DFT results

LDA run on Mo3VS2Te6 [Pmm2], -1.5% biaxial strain in the (010) plane (remark: doubtful) finished: density of states within about 0.4 eV of the Fermi level = 0.331 states/eV per atom
PBEsol run on thortveitite (Sc2Si2O7) [C2/m], +1% biaxial strain in the (001) plane finished: mean electron effective mass = 1.92 electron masses